First-principles data

According to r2SCAN, InIrS (space group Pmn21) has a distance to the next valence band of 0.00 eV.

At the r2SCAN level, Ba3LaIrO6 (space group R-3c) shows a distance to the next valence band of 0.00 eV.

According to r2SCAN+rVV10, PrHIBr (space group P-3m1) has a distance to the next valence band of 0.10 eV.

According to r2SCAN, CuReO4 (space group I41cd) has a distance to the next valence band of 0.00 eV.

According to r2SCAN+rVV10, La3AgGeTe7 (space group P63) has a distance to the next valence band of 0.01 eV.

At the r2SCAN level, Y(SeO3)F (space group P21/c) shows a distance to the next valence band of 0.00 eV.

According to r2SCAN+rVV10, Cs2ZnZrS4 (space group Fddd) has a distance to the next valence band of 0.00 eV.

According to r2SCAN+rVV10, CsZn2InCl8 (space group R-3) has a distance to the next valence band of 0.00 eV.

At the r2SCAN+rVV10 level, BaSb (space group P-6m2) shows a distance to the next valence band of 0.00 eV.

At the r2SCAN+rVV10 level, Ga5As3Se3 (space group Pmm2) shows a distance to the next valence band of 0.37 eV.

At the r2SCAN level, CdO (space group R3m) shows a distance to the next valence band of 0.00 eV.

According to r2SCAN, RhAsS (space group P213) has a distance to the next valence band of 0.00 eV.

According to r2SCAN+rVV10, Na2AgNdI6 (space group R3) has a distance to the next valence band of 0.00 eV.

At the r2SCAN level, Lu3Y5O12 (space group P1) shows a distance to the next valence band of 0.01 eV.

At the r2SCAN+rVV10 level, CaGe3Se4 (space group Pm) shows a distance to the next valence band of 0.42 eV.

At the r2SCAN+rVV10 level, K2LiZnBr5 (space group Cmc21) shows a distance to the next valence band of 0.00 eV.